Simulation summary

According to r2SCAN+rVV10 and r2SCAN, ErSCl [#59] has a hole Fröhlich coupling constant of 2.72 and a polaron binding energy for holes of 94 meV.

At the r²SCAN level, Ca4Bi2O9 [#165] shows a hole Fröhlich coupling constant of 4.21, a polaron binding energy for holes of 284 meV and a h⁺ polaron eff. mass of 14 mₑ.

At the r²SCAN level, Ca11(CN2)2N6 [#136] shows a hole Fröhlich coupling constant of 4.03 and a polaron binding energy for holes of 219 meV.

According to r²SCAN, PbSn(PO4)2 [#14] has a hole Fröhlich coupling constant of 9.20.

At the r²SCAN level, Ta2RuPtSn2 [#122] shows a hole Fröhlich coupling constant of 0.400, a polaron binding energy for holes of 12 meV and a h⁺ polaron eff. mass of 1.2 mₑ.

At the r²SCAN level, Sr7Sn(BO3)6 [#148] shows a hole Fröhlich coupling constant of 15.5.

At the r2SCAN+rVV10 and r2SCAN level, WMo3Se2S6 [#156] shows a hole Fröhlich coupling constant of 0.017, a polaron binding energy for holes of 0.67 meV and a h⁺ polaron eff. mass of 0.92 mₑ.

According to r2SCAN+rVV10 and r2SCAN, Mg4Se3S [#160] has a hole Fröhlich coupling constant of 2.13, a polaron binding energy for holes of 100 meV and a h⁺ polaron eff. mass of 3.3 mₑ.

At the r²SCAN level, wadsleyite (Mg2SiO4) shows a hole Fröhlich coupling constant of 7.69.